First-principles data

Crystal & Case & Functional & Remark & Harmonic ΔG_ads at 200 °C, 10 Pa [eV] & Harmonic ΔG_ads at 300 °C, 10 Pa [eV] & Harmonic ΔG_ads at 400 °C, 10 Pa [eV] \\
\hline
SiCl4 adsorbed on the Mo(110) surface & - & r2SCAN+rVV10//rev-vdW-DF2 & the same calculation in rev-vdW-DF2 missed its lab check on binding energies & 0.42 & 0.65 & 0.88 \\
Ru(C6H6)(chd) adsorbed on Ru(10-15) & chd: 1,3-cyclohexadiene & optB88-vdW//rev-vdW-DF2 & the same calculation in rev-vdW-DF2 missed its lab check on binding energies; some starts fell apart, so it may be short-lived & -2.49 & -2.19 & -1.90 \\
CO adsorbed on C54-TiSi2(111) with Si termination & - & rev-vdW-DF2 & this method missed its lab check on binding energies & -0.17 & 0.06 & 0.28 \\